BN (space group No. 216), B PKA, 117 eV transferred to an atom coordinated to 4 N, single event, 184 atoms per cell, 0 K, initial momentum along [0.27 -0.77 1], 48° off the direction to a bonded atom, B lying 2.5 Å downrange at a lateral offset of 0.6 Å | r2SCAN molecular dynamics | distance of the struck atom from its site (at 23.05 fs) 6.07 Å | distance of the struck atom from its site (at 34.4 fs) 6.90 Å | distance of the struck atom from its site (at 51.1 fs) 7.02 Å | distance of the struck atom from its site (at 76.34 fs) 6.46 Å | distance of the struck atom from its site (at 114.18 fs) 6.53 Å | distance of the struck atom from its site (at 172.81 fs) 6.50 Å
GaN (space group No. 186), Ga PKA, wurtzite phase, recoil atom with 4 N bonds, 192-atom simulation cell, 0 K, recoil direction [-0.52 1 -0.48 0.13] at 41° to a bonded neighbour, trajectory missing the Ga atom 3.2 Å ahead by 0.5 Å, one trajectory, 46.9 eV recoil | r2SCAN molecular dynamics | distance of the struck atom from its site (at 59.12 fs) 2.95 Å | distance of the struck atom from its site (at 87.86 fs) 2.83 Å | distance of the struck atom from its site (at 128.75 fs) 2.61 Å | distance of the struck atom from its site (at 194.39 fs) 1.95 Å | distance of the struck atom from its site (at 291.94 fs) 2.01 Å | distance of the struck atom from its site (at 434.96 fs) 3.27 Å